Simulation summary

r²SCAN+rVV10 run on wurtzite AlN(0001) thin-film capacitor with its top and bottom Cr(111) electrodes shorted together, 8 cation planes thick, bcc Cr strained to fit the film, abrupt single-domain model, at the interface that the polarization points away from (remark: not checked against measurements; an electrode reconstructed) finished: number of contacts per unit area between film N and electrode Cr atoms = 17.2 per nm², shortest distance from a film nitrogen atom to an electrode chromium atom = 1.81 angstrom, average N(film)–Cr(electrode) contact distance = 2.13 angstrom, number of contacts per unit area between film Al and electrode Cr atoms = 25.7 per nm², shortest distance from a film aluminum atom to an electrode chromium atom = 2.56 angstrom, average Al(film)–Cr(electrode) contact distance = 2.90 angstrom